First-principles data

With DD-RSH-CAM, we obtain for As at the Se position in ordered Mg$_{0.125}$Zn$_{0.875}$Se (F$\bar{4}$3m, cubic) (ordered alloy, 16e site, 4 Zn neighbours at a mean 2.47 Å) (remark: a charge may not be stable; this method missed its lab check on levels) a photoluminescence linewidth at 300 K for recombination of a conduction-band electron with the defect in charge state 0 of 0.38 eV.
Calculations on Be at the Al position in YAG (Y$_{3}$Al$_{5}$O$_{12}$) (Ia$\bar{3}$d, cubic) (24d site, 4-fold O coordination, mean distance 1.77 Å) with DD-RSH-CAM (remark: this method missed its lab check on levels) yield a photoluminescence linewidth at 300 K for recombination of a conduction-band electron with the defect in charge state 0 of 0.90 eV.
Calculations on Ge at the Se position in ordered Mg$_{0.5}$Zn$_{0.5}$Se (P$\bar{4}$m2, tetragonal) (ordered alloy) with DD-RSH-CAM yield a photoluminescence linewidth at 300 K for recombination of a conduction-band electron with the defect in charge state +1 of 0.44 eV.
With DD-RSH-CAM, we obtain for Au on Al's site in GaAl7N8 (Cm) (an ordered alloy, on the 2a site with 4 N neighbours at a mean 1.90 Å) a spectral width of the emission at T = 300 K (h⁺ capture, initial q = -2) of 0.52 eV.
Calculations on an Ag interstitial defect in alpha-Ga$_{2}$O$_{3}$ with DD-RSH-CAM (remark: a lower state may be missing; this method missed its lab check on levels) yield a photoluminescence linewidth at 300 K for recombination of a conduction-band electron with the defect in charge state +2 of 0.78 eV.
With DD-RSH-CAM, we obtain for Nb at the Ga position in ordered Ga$_{0.875}$Al$_{0.125}$As (F$\bar{4}$3m, cubic) (ordered alloy, Wyckoff position 4a, coordinated by 4 As at an average distance of 2.46 Å) a photoluminescence linewidth at 300 K for recombination of a conduction-band electron with the defect in charge state +1 of 0.18 eV.